amorphous HfO₂ surface with an OH density of 6.7 nm⁻², reaction O-H* + Hf(NMe2)4 → O-Hf(NMe2)3* + HNMe2 (Hf(NMe2)4 = tetrakis(dimethylamido)hafnium) at a full inhibitor layer of 1-octanethiol (bound by OctSH + OH* → C8H17S* + H2O; 4.2 per nm²), lateral cell area 1.19 nm², under 10 Pa of gas | transition-state theory on optB88-vdW//r2SCAN+rVV10 (remark: not checked against measurements; from a constrained structure, not a true saddle; one patch of a glass that a learned potential made; the final products' energy is unknown; with estimated vibrations) | common logarithm of the net per-site reaction rate in s⁻¹ at 150 °C, competition from other reactions ignored: -60.5 | common logarithm of the net per-site reaction rate in s⁻¹ at 250 °C, competition from other reactions ignored: -49.9 | common logarithm of the net per-site reaction rate in s⁻¹ at 350 °C, competition from other reactions ignored: -42.8